Relaxed structures from a DFT study of Ni(CO) adsorbed on Ni-terminated δ-Ni2Si(100) (axes b < a < c) precovered with 15.3 Si per nm²

They can include metastable forms and reference structures, such as a clean host or a free molecule. Learned potentials proposed many of the starting structures, and made any amorphous part.

A slab (CNi49OSi40), relaxed in rev-vdW-DF2 with the first 32 atoms held:
91
Lattice="10.2355 0 0 -0.551 10.2207 0 0 0 25" pbc="T T F"
Ni 0.311 1.679 6
Ni 7.85 4.234 6
Ni 5.154 6.789 6
Ni 2.457 9.344 6
Ni 4.737 0.949 6.646
Ni 2.041 3.504 6.646
Ni 9.58 6.059 6.646
Ni 6.883 8.614 6.646
Si 9.008 0.055 6.872
Si 6.311 2.61 6.872
Si 3.615 5.165 6.872
Si 0.918 7.72 6.872
Si 2.542 1.332 7.232
Si -0.155 3.887 7.232
Si 7.384 6.443 7.232
Si 4.687 8.998 7.232
Ni 8.507 2.226 7.459
Ni 5.81 4.782 7.459
Ni 3.114 7.337 7.459
Ni 0.417 9.892 7.459
Ni 6.777 0.401 8.104
Ni 4.081 2.956 8.104
Ni 1.384 5.511 8.104
Ni 8.923 8.067 8.104
Ni 0.762 2.154 8.508
Ni 8.3 4.709 8.508
Ni 5.604 7.264 8.508
Ni 2.907 9.819 8.508
Ni 9.268 0.329 9.154
Ni 6.571 2.884 9.154
Ni 3.874 5.439 9.154
Ni 1.178 7.994 9.154
Si 5.003 1.232 9.334
Si 2.302 3.785 9.286
Si 9.849 6.347 9.326
Si 7.156 8.891 9.303
Si 8.782 2.482 9.731
Si 6.052 5.064 9.721
Si 3.362 7.625 9.698
Si 0.689 10.157 9.694
Ni 2.799 1.599 9.911
Ni 0.111 4.173 9.895
Ni 7.651 6.725 9.904
Ni 4.948 9.274 9.893
Ni 7.265 0.855 10.617
Ni 4.51 3.452 10.618
Ni 1.873 6.066 10.688
Ni 9.449 8.595 10.694
Ni 7.805 4.192 10.991
Ni 5.015 6.713 11.103
Ni 0.242 1.508 11.151
Ni 2.294 9.188 11.213
Ni 1.976 3.486 11.537
Ni 4.658 0.854 11.627
Ni 9.508 5.985 11.577
Ni 6.853 8.548 11.568
Si 6.214 2.505 11.895
Si 2.441 1.307 12.132
Si 10.01 3.8 12.118
Si 3.524 5.088 12.058
Si 7.286 6.358 12.129
Si 0.809 7.599 12.142
Si 4.648 8.889 12.101
Si 8.383 10.182 12.092
Ni 8.409 2.269 12.487
Ni 5.832 4.681 12.475
Ni 3.138 7.269 12.814
Ni 0.369 9.922 12.906
Ni 6.757 0.289 13.103
Ni 3.932 2.916 13.093
Ni 1.212 5.376 13.116
Ni 8.798 7.875 13.098
Si 2.484 9.407 13.645
Si 0.074 1.603 13.853
Si 5.074 6.456 13.894
Si 4.674 0.886 14.134
Si 1.799 3.299 14.147
Si 7.535 3.872 14.122
Si 6.64 8.357 14.098
Si 9.199 5.678 14.203
Si 0.105 8.553 14.72
Si 8.099 1.611 14.76
Si 5.258 4.246 14.761
Si 1.899 6.981 14.814
Ni 3.899 8.098 15.053
Si 3.699 2.61 15.528
Si 5.909 10.212 15.519
Si 0.868 5.011 15.578
Si 8.379 7.553 15.575
C 4.018 7.937 16.808
O 4.061 7.785 17.947

A slab (CNi49OSi40), relaxed in rev-vdW-DF2 with the first 32 atoms held:
91
Lattice="10.2355 0 0 -0.551 10.2207 0 0 0 25" pbc="T T F"
Ni 0.311 1.679 6
Ni 7.85 4.234 6
Ni 5.154 6.789 6
Ni 2.457 9.344 6
Ni 4.737 0.949 6.646
Ni 2.041 3.504 6.646
Ni 9.58 6.059 6.646
Ni 6.883 8.614 6.646
Si 9.008 0.055 6.872
Si 6.311 2.61 6.872
Si 3.615 5.165 6.872
Si 0.918 7.72 6.872
Si 2.542 1.332 7.232
Si -0.155 3.887 7.232
Si 7.384 6.443 7.232
Si 4.687 8.998 7.232
Ni 8.507 2.226 7.459
Ni 5.81 4.782 7.459
Ni 3.114 7.337 7.459
Ni 0.417 9.892 7.459
Ni 6.777 0.401 8.104
Ni 4.081 2.956 8.104
Ni 1.384 5.511 8.104
Ni 8.923 8.067 8.104
Ni 0.762 2.154 8.508
Ni 8.3 4.709 8.508
Ni 5.604 7.264 8.508
Ni 2.907 9.819 8.508
Ni 9.268 0.329 9.154
Ni 6.571 2.884 9.154
Ni 3.874 5.439 9.154
Ni 1.178 7.994 9.154
Si 5.005 1.232 9.321
Si 2.303 3.784 9.291
Si 9.845 6.34 9.306
Si 7.149 8.891 9.291
Si 8.779 2.484 9.723
Si 6.053 5.067 9.723
Si 3.37 7.625 9.691
Si 0.691 10.164 9.691
Ni 2.804 1.602 9.906
Ni 0.109 4.169 9.906
Ni 7.651 6.721 9.906
Ni 4.943 9.274 9.906
Ni 7.253 0.876 10.634
Ni 4.529 3.457 10.634
Ni 1.898 6.04 10.664
Ni 9.423 8.608 10.664
Ni 7.794 4.174 11.002
Ni 0.222 1.504 11.146
Ni 4.984 6.69 11.146
Ni 2.319 9.199 11.208
Ni 1.982 3.449 11.54
Ni 6.831 8.552 11.54
Ni 4.664 0.872 11.598
Ni 9.497 5.972 11.575
Si 6.206 2.498 11.963
Si 0.822 7.619 12.007
Si 2.439 1.267 12.126
Si 10.004 3.765 12.127
Si 3.543 5.059 12.074
Si 7.266 6.359 12.127
Si 4.628 8.892 12.125
Si 8.355 10.198 12.073
Ni 8.385 2.267 12.55
Ni 5.858 4.662 12.55
Ni 3.143 7.268 12.885
Ni 0.347 9.918 12.885
Ni 6.698 0.234 13.116
Ni 3.917 2.868 13.116
Ni 1.302 5.342 13.057
Ni 8.758 7.976 13.057
Si 2.448 9.335 13.679
Si 0.018 1.586 13.885
Si 9.455 5.928 13.883
Si 5.077 6.492 13.885
Si 4.62 0.826 14.163
Si 1.767 3.259 14.159
Si 6.653 8.328 14.159
Si 7.485 3.85 14.523
Si 1.829 6.941 14.73
Si 0.091 8.588 14.73
Si 8.027 1.552 14.781
Si 5.162 4.266 14.782
Si 3.653 2.59 15.548
Si 5.884 10.175 15.547
Si 0.858 4.971 15.576
Si 8.412 7.512 15.576
Ni 8.783 5.218 15.836
C 8.237 4.643 17.428
O 7.862 4.247 18.442

A slab (CNi49OSi40), relaxed in rev-vdW-DF2 with the first 32 atoms held:
91
Lattice="10.2355 0 0 -0.551 10.2207 0 0 0 25" pbc="T T F"
Ni 0.311 1.679 6
Ni 7.85 4.234 6
Ni 5.154 6.789 6
Ni 2.457 9.344 6
Ni 4.737 0.949 6.646
Ni 2.041 3.504 6.646
Ni 9.58 6.059 6.646
Ni 6.883 8.614 6.646
Si 9.008 0.055 6.872
Si 6.311 2.61 6.872
Si 3.615 5.165 6.872
Si 0.918 7.72 6.872
Si 2.542 1.332 7.232
Si -0.155 3.887 7.232
Si 7.384 6.443 7.232
Si 4.687 8.998 7.232
Ni 8.507 2.226 7.459
Ni 5.81 4.782 7.459
Ni 3.114 7.337 7.459
Ni 0.417 9.892 7.459
Ni 6.777 0.401 8.104
Ni 4.081 2.956 8.104
Ni 1.384 5.511 8.104
Ni 8.923 8.067 8.104
Ni 0.762 2.154 8.508
Ni 8.3 4.709 8.508
Ni 5.604 7.264 8.508
Ni 2.907 9.819 8.508
Ni 9.268 0.329 9.154
Ni 6.571 2.884 9.154
Ni 3.874 5.439 9.154
Ni 1.178 7.994 9.154
Si 4.999 1.228 9.345
Si 2.304 3.785 9.303
Si 9.847 6.342 9.308
Si 7.151 8.894 9.299
Si 8.768 2.482 9.734
Si 6.054 5.075 9.715
Si 3.374 7.611 9.684
Si 0.691 10.161 9.709
Ni 2.796 1.605 9.934
Ni 0.113 4.171 9.899
Ni 7.652 6.728 9.904
Ni 4.939 9.263 9.915
Ni 7.248 0.832 10.609
Ni 4.508 3.482 10.612
Ni 1.894 6.052 10.69
Ni 9.429 8.613 10.692
Ni 7.809 4.219 10.986
Ni 0.24 1.558 11.103
Ni 5.018 6.717 11.141
Ni 2.36 9.163 11.166
Ni 4.638 0.849 11.635
Ni 1.953 3.49 11.586
Ni 9.521 6.017 11.554
Ni 6.902 8.567 11.555
Si 6.203 2.499 11.854
Si 8.977 0.005 12.14
Si 9.974 3.81 12.123
Si 3.556 5.101 12.068
Si 7.32 6.391 12.142
Si 0.823 7.642 12.083
Si 4.679 8.88 12.139
Si 2.413 1.312 12.163
Ni 8.371 2.247 12.422
Ni 5.888 4.689 12.496
Ni 0.404 9.913 12.8
Ni 3.159 7.271 12.925
Ni 6.745 0.224 13.087
Ni 4.052 2.907 13.078
Ni 1.171 5.483 13.119
Ni 8.846 7.901 13.145
Si 2.522 9.39 13.602
Si 1.995 3.463 13.905
Si 5.098 6.496 13.894
Si 7.649 3.782 14.075
Si 6.681 8.331 14.136
Si 4.695 0.843 14.173
Si 9.221 5.631 14.2
Si 8.248 1.448 14.618
Si 0.393 0.993 14.773
Si 5.34 4.256 14.757
Si 1.774 7.074 14.773
Si 0.033 8.819 14.937
Si 6.556 0.032 15.525
Si 3.763 2.626 15.504
Si 0.906 4.989 15.565
Si 8.419 7.473 15.556
Ni 1.446 2.703 15.887
C 1.065 2.244 17.57
O 0.816 1.919 18.645

A slab (CNi49OSi40), relaxed in rev-vdW-DF2 with the first 32 atoms held:
91
Lattice="10.2355 0 0 -0.551 10.2207 0 0 0 25" pbc="T T F"
Ni 0.311 1.679 6
Ni 7.85 4.234 6
Ni 5.154 6.789 6
Ni 2.457 9.344 6
Ni 4.737 0.949 6.646
Ni 2.041 3.504 6.646
Ni 9.58 6.059 6.646
Ni 6.883 8.614 6.646
Si 9.008 0.055 6.872
Si 6.311 2.61 6.872
Si 3.615 5.165 6.872
Si 0.918 7.72 6.872
Si 2.542 1.332 7.232
Si -0.155 3.887 7.232
Si 7.384 6.443 7.232
Si 4.687 8.998 7.232
Ni 8.507 2.226 7.459
Ni 5.81 4.782 7.459
Ni 3.114 7.337 7.459
Ni 0.417 9.892 7.459
Ni 6.777 0.401 8.104
Ni 4.081 2.956 8.104
Ni 1.384 5.511 8.104
Ni 8.923 8.067 8.104
Ni 0.762 2.154 8.508
Ni 8.3 4.709 8.508
Ni 5.604 7.264 8.508
Ni 2.907 9.819 8.508
Ni 9.268 0.329 9.154
Ni 6.571 2.884 9.154
Ni 3.874 5.439 9.154
Ni 1.178 7.994 9.154
Si 5.002 1.228 9.316
Si 2.303 3.788 9.291
Si 9.854 6.344 9.324
Si 7.151 8.891 9.292
Si 8.779 2.483 9.729
Si 6.048 5.07 9.722
Si 3.362 7.625 9.692
Si 0.693 10.155 9.699
Ni 2.798 1.602 9.905
Ni 0.112 4.171 9.899
Ni 7.655 6.725 9.89
Ni 4.94 9.266 9.91
Ni 7.25 0.858 10.613
Ni 4.509 3.464 10.627
Ni 1.889 6.074 10.707
Ni 9.462 8.587 10.691
Ni 7.796 4.193 10.988
Ni 0.24 1.508 11.133
Ni 4.982 6.708 11.145
Ni 2.287 9.162 11.234
Ni 1.972 3.47 11.537
Ni 6.867 8.552 11.549
Ni 4.648 0.871 11.587
Ni 9.53 5.97 11.573
Si 6.201 2.507 11.911
Si 2.437 1.283 12.128
Si 10.002 3.78 12.124
Si 3.514 5.071 12.094
Si 7.336 6.346 12.1
Si 4.635 8.906 12.131
Si 8.376 10.182 12.071
Si 0.814 7.588 12.169
Ni 8.394 2.251 12.472
Ni 5.853 4.678 12.518
Ni 3.134 7.282 12.943
Ni 0.346 9.932 12.889
Ni 6.698 0.295 13.082
Ni 3.917 2.896 13.091
Ni 1.219 5.351 13.11
Ni 8.838 7.873 13.108
Si 5.26 6.667 13.639
Si 2.464 9.376 13.686
Si 0.023 1.606 13.856
Si 6.764 8.465 14.114
Si 4.632 0.865 14.157
Si 1.765 3.27 14.156
Si 7.427 3.93 14.205
Si 9.167 5.66 14.178
Si 8.04 1.679 14.746
Si 0.15 8.615 14.75
Si 5.118 4.391 14.799
Si 1.825 6.941 14.845
Ni 3.923 6.339 15.368
Si 6.482 0.051 15.523
Si 3.679 2.625 15.521
Si 0.777 4.952 15.576
Si 8.447 7.566 15.581
C 4.107 6.824 17.062
O 4.288 7.153 18.15

A slab (CNi49OSi40), relaxed in rev-vdW-DF2 with the first 32 atoms held:
91
Lattice="10.2355 0 0 -0.551 10.2207 0 0 0 25" pbc="T T F"
Ni 0.311 1.679 6
Ni 7.85 4.234 6
Ni 5.154 6.789 6
Ni 2.457 9.344 6
Ni 4.737 0.949 6.646
Ni 2.041 3.504 6.646
Ni 9.58 6.059 6.646
Ni 6.883 8.614 6.646
Si 9.008 0.055 6.872
Si 6.311 2.61 6.872
Si 3.615 5.165 6.872
Si 0.918 7.72 6.872
Si 2.542 1.332 7.232
Si -0.155 3.887 7.232
Si 7.384 6.443 7.232
Si 4.687 8.998 7.232
Ni 8.507 2.226 7.459
Ni 5.81 4.782 7.459
Ni 3.114 7.337 7.459
Ni 0.417 9.892 7.459
Ni 6.777 0.401 8.104
Ni 4.081 2.956 8.104
Ni 1.384 5.511 8.104
Ni 8.923 8.067 8.104
Ni 0.762 2.154 8.508
Ni 8.3 4.709 8.508
Ni 5.604 7.264 8.508
Ni 2.907 9.819 8.508
Ni 9.268 0.329 9.154
Ni 6.571 2.884 9.154
Ni 3.874 5.439 9.154
Ni 1.178 7.994 9.154
Si 5.003 1.228 9.32
Si 2.3 3.774 9.283
Si 9.844 6.342 9.314
Si 7.149 8.887 9.278
Si 8.778 2.486 9.733
Si 6.064 5.064 9.707
Si 3.362 7.626 9.719
Si 0.688 10.17 9.679
Ni 2.805 1.599 9.923
Ni 0.111 4.166 9.899
Ni 7.656 6.72 9.906
Ni 4.947 9.278 9.903
Ni 7.256 0.875 10.632
Ni 4.531 3.456 10.621
Ni 1.849 6.026 10.644
Ni 9.451 8.6 10.687
Ni 7.788 4.202 11.024
Ni 5.099 6.763 11.046
Ni 0.25 1.511 11.143
Ni 2.327 9.266 11.165
Ni 6.907 8.568 11.52
Ni 4.705 0.916 11.609
Ni 2.021 3.494 11.56
Ni 9.538 5.999 11.577
Si 6.231 2.562 11.922
Si 3.565 5.117 11.959
Si 0.845 7.626 12.042
Si 2.462 1.287 12.15
Si 10.019 3.793 12.119
Si 7.328 6.385 12.139
Si 4.732 8.955 12.133
Si 8.415 10.194 12.088
Ni 8.408 2.263 12.502
Ni 5.79 4.779 12.535
Ni 3.19 7.316 12.607
Ni 0.399 9.866 12.915
Ni 6.814 0.228 13.113
Ni 8.778 7.939 13.128
Ni 3.991 2.818 13.205
Ni 1.151 5.426 13.184
Si 2.531 9.334 13.641
Si 0.056 1.542 13.867
Si 1.752 3.252 13.912
Si 4.957 6.625 13.999
Si 4.706 0.839 14.117
Si 7.564 3.919 14.109
Si 9.25 5.715 14.11
Si 6.697 8.368 14.23
Si 5.241 4.28 14.694
Si 2.286 6.918 14.679
Si 0.32 8.379 14.687
Si 8.081 1.651 14.775
Si 6.469 0.067 15.553
Si 8.576 7.478 15.619
Si 3.415 3.093 15.732
Si 1.481 4.858 15.722
Ni 3.817 5.657 15.859
C 4.326 6.332 17.451
O 4.689 6.825 18.425
